aqueous-phase conversion of [PtCl2(OH)2(H2O)2] to [PtCl3(OH)(H2O)2] with uptake of Cl⁻ and H⁺ and release of H2O by PBE0-D3(BJ)/SMD//B3LYP-D4 with 12 explicit outer waters (remark: not checked against measurements, and ωB97M-V/SMD's mean absolute error on binding constants is 1.8 log units) → decadic logarithm of K<sub>eq</sub> at 25 °C 4.4
the aqueous equilibrium [NbO(OH)3(H2O)2] + C6H6O2 ⇌ [NbO(C6H5O2)(OH)2(H2O)] + 2 H2O, ligand, in any protonation state: catecholate by PBE0-D3(BJ)/SMD//B3LYP-D4 with no outer waters (remark: not checked against measurements, and ωB97M-V/SMD's mean absolute error on binding constants is 8.1 log units) → decadic logarithm of K<sub>eq</sub> at 25 °C 3.3
the aqueous equilibrium [VO2F2]⁻ + HF + H2O ⇌ [VOF3(OH)(H2O)]⁻ by DLPNO-CCSD(T)/CBS//B3LYP-D4 plus ωB97M-V/SMD solvation with no outer waters (remark: not checked against measurements, and ωB97M-V/SMD's mean absolute error on binding constants is 8.1 log units; a large T1 diagnostic) → decadic logarithm of K<sub>eq</sub> at 25 °C -4.2
reaction [MoO<sub>3</sub>(OH)]⁻ + C<sub>2</sub>H<sub>5</sub>NO<sub>2</sub> ⇌ [MoO<sub>3</sub>(C<sub>2</sub>H<sub>4</sub>NO<sub>2</sub>)]⁻ + H<sub>2</sub>O in aqueous solution, ligand, in any protonation state: acetohydroxamate by ωB97M-V/SMD//B3LYP-D4 with 12 explicit outer waters (remark: not checked against measurements, and ωB97M-V/SMD's mean absolute error on binding constants is 1.8 log units) → decadic logarithm of K<sub>eq</sub> at 25 °C 3.2, standard Gibbs free energy of reaction at 25 °C -18.3 kJ/mol